Calculated properties

At the ωB97M-V/SMD//B3LYP-D4 level, Ge–Ge scission by HF in aqueous media (germanium modeled as the Ge(GeH3)(OH)F–GeH3 cluster) (3 added explicit waters, c(etchant) = 1 mol/L, along the associative path) (remark: this method missed its lab check) shows an electronic energy change on forming the reactant complex from the isolated reactants of -36.0 kJ mol⁻¹, a ΔEel(separated reactants → TS1, Ge–F formation + H transfer) of -22.3 kJ mol⁻¹, a relative electronic energy of the first intermediate (adduct, separated reactants = 0) of -23.7 kJ mol⁻¹, an electronic energy of the second transition state (Ge–Ge bond breaking) with respect to the isolated reactants of 84.4 kJ mol⁻¹, an electronic energy change from the isolated reactants to the second intermediate (bond cleaved, center bearing a new group) of 77.5 kJ mol⁻¹ and a ΔEel of the H-transfer transition state TS3 vs. separated reactants of 80.2 kJ mol⁻¹.

At the DFT-LDA level, perovskite CaTiO3 with 2 substitutional Bi_Ca and 1 V_Ca in 8 formula units (configuration: lowest-energy found, stress: none, space group: Pm, axes: pseudocubic (a ≤ b ≤ c)) (remark: not checked against measurements; the perovskite cell's tilts and polarity may come from its cation order) shows an average M–X–M angle between connected octahedra of 153.8 deg and a largest absolute difference between a cell angle and 90° of 1.1 deg.

According to HSE06 hybrid DFT, an O atom (bonded to 3 Hf at 2.05 to 2.12 Å; 0.3 Å from the defect's centre; 3.1 Å into the monoclinic HfO2 from the interface) at an O vacancy (charge +2; 3.4 Å into the monoclinic HfO2 from the interface) in a stack of interface model of monoclinic HfO2(001) on a-SiO2 (remark: one small model of the interface; atoms move off their sites; the defect has rebonded away from its first site) has a q_O (IAO, ground state) of -0.77 e.

According to HSE06 hybrid DFT, an O interstitial in w-AlN (spin state with total moment 1 μB for defect charge +1 and 0 μB for defect charge 0) (remark: the same atoms are lower as another defect; from an extrapolated curve; such values missed their lab check) has a ΔE_rel at q = +1, initial geometry q = 0 of 1.45 eV and a Huang–Rhys S of the final charge state +1 after a vertical transition at the geometry of charge state 0 of 33.

According to r2SCAN+rVV10, a shorted capacitor of tetragonal (P4mm) PbTiO3 (001) on SrO-ended SrRuO3(001) and under Ag(001) (17 cation planes thick, ending in TiO2, cubic perovskite SrRuO3 and fcc Ag strained to fit the film, abrupt single-domain model, polarized away from the top interface, reached by spontaneous reversal from the opposite polarity, planes counted from the interface that the polarization points away from) (remark: not checked against measurements; the top electrode is strained by up to 5.0%) has an out-of-plane polar displacement of cations relative to anions in cation layer 7 of 0.25 angstrom, an out-of-plane polar displacement of cations relative to anions in cation layer 8 of 0.31 angstrom, an out-of-plane polar displacement of cations relative to anions in cation layer 9 of 0.25 angstrom, an out-of-plane polar displacement of cations relative to anions in cation layer 10 of 0.31 angstrom, an out-of-plane polar displacement of cations relative to anions in cation layer 11 of 0.25 angstrom and an out-of-plane polar displacement of cations relative to anions in cation layer 12 of 0.31 angstrom.

According to PBE0-D3(BJ)//ωB97X-D3(BJ), the reactant complex of the gas-phase abstraction Nb(CH3)3Cl2 + Cl → Nb(CH2)(CH3)2Cl2 + HCl (doublet) (remark: not checked against measurements) has an enthalpy minus the summed enthalpies of the isolated reactants, all at 298 K of -47.6 kJ mol⁻¹.

According to HSE06 ΔSCF on r2SCAN+rVV10 geometries, a C atom (in C5H2F6O2; bonded to O and 2 C, and to Ge of the surface) of reacted hexafluoroacetylacetone (enol) (inserted into a surface Ge-Si bond) on Si0.5Ge0.5(100) slab with one Si-bound OH and one Ge-bound H per dimer, alternating between the two sides of the row (surface concentration Γ = 0.82 nm⁻²) (remark: not checked against measurements; one random arrangement of the alloy; other products may be lower) has a relative C 1s binding energy (zero at C bonded to O and 2 C in Hhfac vapour, 1.23, 1.43 and 1.54 Å from the neighbouring heavy atoms) of -3.44 eV.

According to PBEsol + harmonic transition-state theory on rescaled r2SCAN geometries and vibrations, F migration by the interstitial mechanism in Ti5Si3 (P63/mcm) (in the fastest direction, along [001], under 1 bar of F2, as if the solution stayed dilute and no compound formed) (remark: not checked against measurements; beyond the dilute limit, so only a formal value) has a log10 permeability in atoms/(m·s) at 100 °C of 45.9, a log10 permeability in atoms/(m·s) at 400 °C of 33.1 and a log10 permeability in atoms/(m·s) at 800 °C of 27.3.

According to HSE06-D3(BJ)//r2SCAN+rVV10, the reaction NH2(g) + H* → NH3(g) (abstraction by a radical) at a surface In atom on H-covered InN(0001) (H on three top atoms in four, 1.30 nm² cell) (remark: r2SCAN+rVV10 missed its lab check on barriers; its electronic state is in doubt; no saddle was found) has an Ea,overall incl. desorption (largest energy increase from any state to a later one) of 1.52 eV.

At the LAK on r2SCAN geometries level, an In atom (bonded to 6 O; to 5 O without the defect; 2.50 Å from the defect) at interstitial H (charge +1; as a hydroxyl; nearest metals In at 2.5 Å, In at 2.6 Å, In at 2.6 Å, In at 2.7 Å and Ga at 2.8 Å) in amorphous In-Ga-Zn oxide (In:Ga:Zn = 4:1:1) (remark: such values missed their lab check, which had only other elements; a learned potential made the glass) shows a ¹¹⁵In quadrupole coupling C_Q (eQV_zz/h) of -317 MHz.

According to RPBE//rev-vdW-DF2, the reaction Ru(acac)2(CO)2* → Ru(acac)2(CO)* + CO* on Ru(0001) precovered with 5.7 CO per nm² (1.59 nm² cell, acac: acetylacetonate) (remark: the reactant is unbound in this method, so this means little) has an energy barrier for the surface reaction from the adsorbed initial state of 0.34 eV.

According to LAK on r2SCAN geometries, a Zn atom (bonded to 3 O; to 4 O without the defect; 2.33 Å from the defect) at an O vacancy (charge 0; the missing O was bonded to 1 In and 3 Zn; nearest metals Zn at 1.6 Å, Zn at 2.1 Å, Zn at 2.3 Å, In at 2.6 Å and Zn at 3.3 Å) in amorphous In-Zn oxide (In:Zn = 1:5) (remark: such values missed their lab check; a learned potential made the glass) has a C_Q (e²qQ/h) of ⁶⁷Zn of 53.0 MHz.

According to r2SCAN+rVV10, a bilayer of GaSe-type GaInS2 (S-In-Ga-S from the bottom) on GaSe-type GaInS2 (S-Ga-In-S from the bottom) in AbbA CbbC stacking (sites lettered from the bottom, anions in capitals) (remark: not checked against measurements) has a theoretical Eg of 2.00 eV.

According to PW6B95-D3(BJ)//ωB97X-D3(BJ), the gas-phase protolysis Hf(OH)2Cl2 + H2O → Hf(OH)3Cl + HCl (remark: the same calculation in ωB97M-V missed its lab check on activation energies; the saddle lies below the separated products) has an enthalpy of activation at 298 K (singlet pathway, from separated reactants) of 22.3 kJ mol⁻¹.

According to rev-vdW-DF2, SiH3SiH2SiH2 adsorbed on Ni/Si-terminated NiSi(111) precovered with 1.9 dmap per nm² (1.54 nm² cell, dmap: 1-dimethylamino-2-propoxide) (remark: this method missed its lab check on clean surfaces; the layer has a lower arrangement that the search missed) has a formation energy relative to SiH4(g) and H2(g) of -1.02 eV.

At the CCSD(T)//ωB97X-D3(BJ) level, gaseous Hf(MeCp)Me (name: methyl(methylcyclopentadienyl)hafnium) (remark: not checked against measurements) shows a vertical IP of 6.30 eV, an adiabatic IP of 5.97 eV, a vertical electron affinity of 0.51 eV, an adiabatic electron affinity (AEA) of 0.57 eV and a first VDE of the corresponding monoanion of 0.57 eV.